* gaseous Ni(C2H4), name: (ethylene)nickel: ωB97M-V//ωB97X-D3(BJ) (remark: more diffuse functions might bind the anion more) anion energy change on optimisation from the neutral molecule's geometry 0.00 eV
* the gas-phase ion-pair formation e⁻ + nBuSH → CH2CH2SH⁻ (as loosely held pieces) + C2H5⁺ + e⁻, parent molecule: 1-butanethiol: r2SCAN-D4//ωB97X-D3(BJ) (remark: not checked against measurements) thermochemical threshold E_th(0 K) 9.77 eV
* bare Mo(110), N atom (bonded to O, and to 3 Mo of the surface) of intact adsorbed NO, coverage 0.89 per nm²: r2SCAN ΔSCF on r2SCAN+rVV10 geometries (remark: not checked against measurements) XPS chemical shift of N 1s vs. N bonded to 3 H in NH3(g) (adsorbate-free surface work function added) -2.85 eV, initial-state component of the N 1s XPS chemical shift with respect to N coordinated by 3 H in gaseous NH3, after addition of the adsorbate-free substrate's work function 2.74 eV, screening contribution to the N 1s binding energy shift with respect to N bound to 3 H in gaseous NH3, with the work function of the adsorbate-free surface added -5.59 eV
* gas-phase reaction Ru(allyl)2 → Ru(allyl) + allyl: a collision-limit estimate on CCSD(T)//PBE0-D3(BJ) (remark: not checked against measurements; a ground state's spin is unsure; the program warned about an electronic state) upper limit of log10 k∞ (k∞ in s⁻¹) at 200 °C -16.5, upper limit of log10 k∞ (k∞ in s⁻¹) at 300 °C -10.2, upper limit of log10 k∞ (k∞ in s⁻¹) at 400 °C -5.8
* cubic boron arsenide, Sn_B, defects of charge +1 at 1×10²⁰ cm⁻³, 300 K, single-mode relaxation time approximation, no scattering by free electrons or holes: r2SCAN + T-matrix and Boltzmann transport (remark: this method missed its lab check on dopants that give free carriers) phonon frequency f_50 at 50% of the accumulated κ_ph 4.3 THz, phonon mean-free-path threshold below which 50% of heat conduction occurs 210 nm
* gas-phase reaction GaH2Br → GaH + HBr: CCSD(T)//PBE0-D3(BJ) (remark: not checked against measurements) enthalpy of activation at 298 K (one step) 210.1 kJ/mol
* perovskite-phase SrTiO3 with 2 niobium substituted for titanium and 1 strontium vacancy for every 8 formula units, lowest-energy configuration found, zero stress, space group P2, pseudocubic axes with a ≤ b ≤ c: r2SCAN+rVV10 (remark: not checked against measurements; the cell is polar, so this may be a frozen ferroelectric's response; omits the quantum motion that keeps real SrTiO3 non-polar; includes local shifts around the defects) polarization estimated from nominal ionic charges 11.2 μC/cm²
* initially bare GaN(10-10) surface at HF coverage of 6.1 nm⁻², surface unit cell of 0.99 nm²: rev-vdW-DF2//r2SCAN+rVV10 shift of the vacuum level from the unmodified surface, relative to the potential deep in the slab 1.81 eV